DFT results

formula	symmetry	theory	screened Coulomb repulsion μ
VS	Pnma, #62	a calculation of the electrons' pair interaction (RPA screening on LDA's bands)	0.45